Simulation summary

With r2SCAN+rVV10, we obtain for a (001)-oriented PdNi4Cu4 surface (space group I4/mmm) (3.5 Å thick layer) a work function of 4.87 eV.
Calculations on the (100) surface of NbCu2 (space group I4/mmm) (6.8 Å film) with HSE06 yield a work function of 4.17 eV.
Calculations on a thin (101)-oriented layer of W2Mo (~12 Å thick ({310} of the parent cubic lattice), outermost W replaced by Cr) with PBEsol yield a work function of 4.16 eV.
Calculations on a (001)-oriented Hf2CuGe2 surface (space group C2/m) (8.6 Å thick layer) with PBEsol yield a work function of 3.96 eV.
Calculations on the (11-20) surface of YGaGe (space group P3m1) (4.1 Å film) with HISS yield a work function of 4.33 eV.
With optB88-vdW, we obtain for a (10-10)-oriented Nb2ZnAl3 surface (space group P63/mmc) (4.4 Å thick layer) a work function of 4.62 eV.
Calculations on a (11-20)-oriented CuGe surface (space group P63/mmc) (11.3 Å thick layer) with r2SCAN yield a work function of 4.68 eV.
Calculations on the (001) surface of NbNiAs (space group Pnma) (3.6 Å film) with PBEsol yield a work function of 3.99 eV.
Calculations on a (10-10)-oriented Li3CeSb2 surface (space group P-3m1) (3.9 Å thick layer) with HSE06 (remark: doubtful) yield a work function of 2.98 eV.
With HSE06, we obtain for a (110)-oriented Ta8Cr surface (space group I4/mmm) (6.9 Å thick layer) a work function of 4.98 eV.
With HSE06, we obtain for a (100)-oriented ThRh2B2C surface (space group I4/mmm) (3.8 Å thick layer) a work function of 4.16 eV.
With HSE06, we obtain for a (010)-oriented Ru3NiAl6 surface (space group Amm2) (8.6 Å thick layer) a work function of 4.66 eV.